Computed values

We ran r2SCAN on LaTh3Zn2 (space group No. 42) and found that its average nearest-neighbor distance around La (CN = 15) is 3.620 Å.

We ran HSE06@PBE on Cd5S3Se2 (space group No. 160) and found that its calculated width of the largest electronic gap close to EF is 1.572 eV and its calculated energy separation between the highest filled and lowest empty states is 1.572 eV.

When Sb_Se (site 4 of 5) in HfSe10Ti4 (space group No. 164) (doped with 10% antimony) is calculated with rev-vdW-DF2, the density of electronic states g(E) within roughly 0.4 eV on either side of the Fermi level is 0.343 states/eV per atom.

When neutral Vac_Nb (site 1 of 2) in N5Nb3Ta2 (space group No. 187) (supercell size: 40 atoms, reference: pure elements) is calculated with r2SCAN, the E_f is 4.0 eV.

When a CuPt-ordered GaInP2(11-20) slab (8.1 Å thick layer) is calculated with HSE06@PBE, the ionization potential is 5.7 eV.

When a neutral Ge vacancy (site 1 of 5) in Ge5Si3 (space group P3m1) (32-atom cell, Si-rich) is calculated with MACE-MPA-0 (machine-learned potential), the E_f is 2.2 eV.

When neutral Vac_S (next to 3 Ta) in S4TaW (space group No. 187) (periodic cell with 24 atoms) is calculated with PBE+D3(BJ), the density of electronic states g(E) within roughly 0.4 eV on either side of the Fermi level is 0.253 states/eV per atom.

When a neutral W-on-Te antisite in W2Se3Te (space group Cm) (24-atom cell, from the pure elements) is calculated with r2SCAN+rVV10 (remark: doubtful: it includes the strain energy of another functional's geometry), the E_f is 5.2 eV.